C9H8OS in P212121 was studied in r²SCAN+rVV10 shifted to the HSE06 gap, where its static refractive index n(0) equals 1.82, its high-frequency dielectric constant equals 3.31, its n at 589 nm equals 1.88, its birefringence in the long-wavelength limit equals 0.419, its double refraction for 589 nm light equals 0.497 and its constringence equals 17.
Within r2SCAN, C1 Si2 Sr2 Tc2 in C2/m is found to have an absorptive part of the interband relative permittivity at 0.5 eV of 26, an absorptive part of the interband relative permittivity at 0.75 eV of 16, an absorptive part of the interband relative permittivity at 1 eV of 13, an absorptive part of the interband relative permittivity at 1.25 eV of 14, an absorptive part of the interband relative permittivity at 1.5 eV of 13 and an absorptive part of the interband relative permittivity at 2 eV of 15.
Within r2SCAN, Pt2 Sc5 in Ibam is found to have a mean Sc Bader volume of 12.7 Å3 and a mean Pt Bader volume of 40.0 Å3.
Within r2SCAN, Y2Cu3Ga5 in P-4m2 is found to have an average Bader charge of Y of 1.69 e, an average Bader charge of Cu of -0.42 e and an average Bader charge of Ga of -0.43 e.
Within r²SCAN+SOC, Bi2 Pb1 Se4 in R-3m is found to have a VB spin splitting of 0.00 meV, a k-linear spin-splitting coefficient of the valence band of 0.00 eV Å, a spin-splitting energy ΔE (CB) of 0.00 meV and a linear spin-splitting coefficient of the conduction band of 0.00 eV Å.
Ca1 Cs1 In1 O3 in Cmcm was studied in r2SCAN, where its average Bader charge of Cs equals 0.79 e, its average Bader charge of Ca equals 1.56 e, its average Bader charge of In equals 1.82 e and its average Bader charge of O equals -1.39 e.
Within r2SCAN, Mn3 V2 Zr1 in P4/mmm is found to have a CIELAB lightness L* of 76, an a* (CIELAB colour) of 1, a CIELAB b* of 0.00 and a CIELAB chroma C* of 1.
Br8 Co2 Cs3 in R-3m was studied in r²SCAN+U+rVV10, where its NN Co–Br separation equals 2.37 Å and its NN Cs–Br separation equals 3.52 Å.
Within r²SCAN+rVV10, Br6 Ga1 Li1 Pb2 in R3 is found to have an electron effective mass of 1.10 m₀.
SrAuGa3 in Cmcm was studied in r2SCAN, where its absorptive part of the interband relative permittivity at 3 eV equals 13 and its absorptive part of the interband relative permittivity at 5 eV equals 5.5.
Within r2SCAN, Ge1 Ho1 Rh1 in Pnma is found to have a main component Vzz of the EFG tensor at Rh of 5.23 ×10²¹ V/m², an EFG asymmetry parameter η at the Rh site of 0.46, a main component Vzz of the EFG tensor at Ge of 3.67 ×10²¹ V/m², an EFG asymmetry parameter η at the Ge site of 0.47, an absolute value of the nuclear quadrupole coupling constant of germanium of 17.4 MHz and a highest zero-field quadrupole resonance frequency of the Ge nuclei of 2.85 MHz.
Within r2SCAN, ordered Mg1.5Zn0.5In in Ibam is found to have a main component Vzz of the EFG tensor at Zn of 1.46 ×10²¹ V/m², an EFG asymmetry parameter η at the Zn site of 0.09, an absolute value of the nuclear quadrupole coupling constant of zinc of 4.30 MHz, a highest zero-field quadrupole resonance frequency of the Zn nuclei of 1.29 MHz, a main component Vzz of the EFG tensor at In of -7.03 ×10²¹ V/m² and an EFG asymmetry parameter η at the In site of 0.26.
Within r2SCAN, Th6C3N2H in C2/m is found to have an average interband ε₂ between 800 and 2500 nm of 26.
Within r2SCAN, Ca2LaSi4 in Immm is found to have a C44 of 47.4 GPa, a C55 of 41.0 GPa and a C66 of 66.1 GPa.
Rh1 Y2 Zn1 in P21/m was studied in r2SCAN, where its CIELAB lightness L* equals 76, its a* (CIELAB colour) equals 4, its CIELAB b* equals 1 and its CIELAB chroma C* equals 4.
FeNbTe3 in P21/m was studied in r²SCAN+rVV10, where its band-gap shift per unit pressure equals -46.5 meV/GPa, its calculated ∂Eg/∂(ln V) equals 1.15 eV, its calculated V(∂Eg^dir/∂V) equals 1.43 eV, its d ln M/d ln V equals 0.63 and its bulk modulus equals 24.8 GPa.